First-principles data

Within r2SCAN+SOC, Al substituting for Zn (site 1 of 5) in HgZn5Se6 (P1) (1 in 20) (remark: doubtful: it includes the strain energy of another functional's geometry) is found to have a substitutional energy of 0.88 eV.
Cr$_5$V (Cmmm, No. 65) was studied in MACE-MPA-0 (machine-learned potential), where its minimum optical phonon frequency ω$_{min}$ at the Γ point (imaginary modes negative) equals 176.5 cm⁻¹.
An Ag-for-In substitution (site 2 of 3) in GaIn$_3$Cu$_2$ (P-4m2, No. 115) (substitution level 1/12) was studied in DFT-PBEsol, where its near-Fermi-level density of states (DOS, window half-width ≈ 0.4 eV) equals 0.334 states/eV per atom.
Within DFT-HSE06, a Ba-for-La substitution in Hf$_2$CuLaN$_4$ (Cmcm, No. 63) (substitution level 1/6) is found to have a calculated largest energy gap near the Fermi level of 0.922 eV and a calculated energy gap between occupied and unoccupied states of 0.000 eV.
B4P3N (Imm2) was studied in DFT-HSE06 (remark: doubtful: it includes the strain energy of another functional's geometry), where its formation energy from the elements equals -0.19 eV/atom.
Within HISS, the (001) surface of ScTi3 (Pmmn) (5.2 Å film) is found to have a near-Fermi-level density of states (DOS, window half-width ≈ 0.2 eV) of 0.807 states/eV per atom.
Within MGGAC, a Cd-for-Si substitution in FeB-type TiSi (substitution level 1/16) is found to have a near-Fermi-level density of states (DOS, window half-width ≈ 0.4 eV) of 0.436 states/eV per atom.
Within DFT-HSE06, BaCa2Zn11 (Immm) is found to have a near-Fermi-level density of states (DOS, window half-width ≈ 0.4 eV) of 0.300 states/eV per atom and an E$_{mix}$ (ref. Ca$_3$Zn$_{11}$ and Ba$_3$Zn$_{11}$, both Immm) of -11.01 meV/atom.
Within MACE-MPA-0 (machine-learned potential), a neutral vacancy on the Rh sublattice in PtCo$_6$Rh (P4/mmm, No. 123) (32-atom cell, chemical potentials of the pure elements) is found to have a defect formation enthalpy ΔH$_f$ of 1.88 eV.
a (110)-oriented AgScCs$_2$F$_6$ surface (Fm-3m, No. 225) (thickness t = 6.3 Å) was studied in r2SCAN+rVV10, where its surface energy equals 0.47 J/m².
a (10-10)-oriented Zn$_3$CuSc$_3$Si$_2$ surface (P-62m, No. 189) (thickness t = 22.1 Å) was studied in DFT-HSE06 (remark: doubtful: it includes the strain energy of another functional's geometry), where its surface energy equals 1.74 J/m².
Within DFT (LDA), In substituting for Ge in Sr3Ga3Ge2TaO14 (P321) (1 in 4) is found to have a total spin magnetic moment of the cell of 1 Bohr magnetons and a maximum spin magnetic moment on a single atom of 0.247 Bohr magnetons.
Y2Au2SiGe (Cm) was studied in DFT-PBEsol, where its formation energy from the elements equals -0.90 eV/atom.
a (100)-oriented AlBiO$_3$ surface (Pnma, No. 62) (thickness t = 5.4 Å) was studied in DFT-HSE06, where its ionization potential equals 6.05 eV.
Within DFT-r2SCAN, the (10-10) surface of TaCrN (P31m) (13.1 Å film) (remark: doubtful) is found to have a work function of 3.72 eV.
PbZnF$_6$ (R-3, No. 148) was studied in DFT-r2SCAN, where its formation energy from the elements equals -2.29 eV/atom.
Within PET-MAD-S 1.6 (machine-learned potential), Mo$_6$Ta$_5$Hf (Immm, No. 71) is found to have a minimum optical phonon frequency ω$_{min}$ at the Γ point (imaginary modes negative) of 107.1 cm⁻¹.
a (11-20)-oriented MoGeO$_2$ surface (R-3m, No. 166) (thickness t = 8.4 Å) was studied in BLYP, where its work function equals 3.37 eV.
Within DFT-PBEsol, the (001) surface of Bi2O2Se (C2/c) (8.6 Å film) is found to have an ionization potential of 5.92 eV. Experimentally, Bi2O2Se (I4/mmm) has an ionisation energy of 5.1 eV (n-type, valence band level).
A Cd-for-Ca substitution (14-fold site) in Ga$_2$MgCa$_5$ (Fmmm, No. 69) (substitution level 1/20) was studied in DFT (LDA), where its near-Fermi-level density of states (DOS, window half-width ≈ 0.4 eV) equals 0.875 states/eV per atom.
Within DFT-r2SCAN, As substituting for N in Ba3ZnN2O (P4/mmm) (1 in 8) is found to have a calculated largest energy gap near the Fermi level of 0.988 eV and a calculated energy gap between occupied and unoccupied states of 0.988 eV.
A neutral vacancy on the Zn sublattice in ZnNi$_3$Si$_2$ (P6/mmm, No. 191) (36-atom cell, chemical potentials of the pure elements) was studied in DFT-r2SCAN, where its defect formation enthalpy ΔH$_f$ equals 1.84 eV.
A neutral vacancy on the Zr sublattice in CuMoZr$_2$ (Fm-3m, No. 225) (32-atom cell, chemical potentials of the pure elements) was studied in DFT-PBEsol (remark: doubtful), where its defect formation enthalpy ΔH$_f$ equals 3.53 eV.
A Mg-for-Pt substitution in CaF2-type Al$_2$Pt (substitution level 1/8) was studied in SOGGA, where its near-Fermi-level density of states (DOS, window half-width ≈ 0.4 eV) equals 0.391 states/eV per atom.